Calculated properties

When subsurface interstitial H under the stepped Mo(321) surface (the most weakly bound atom of an adsorbed layer of 14.4 H atoms/nm² (8 per cell), with the others left on the surface, most stable site 2.15 to 4.3 Å deep) is calculated with rev-vdW-DF2 (remark: this method missed its lab check on pure metals), the energy relative to adsorbed H is 1.06 eV.

We ran r²SCAN+rVV10 on rescaled rev-vdW-DF2 geometries on H at a subsurface interstitial site of the Al/Sc-terminated Al3Sc(111) surface (H coverage 10.3 atoms/nm² (9 per cell), most weakly bound atom at its most stable site 2.15–4.3 Å below the surface, the rest staying adsorbed) (remark: the same calculation in rev-vdW-DF2 missed its lab check on pure metals) and found that its energy relative to adsorbed H is 0.76 eV.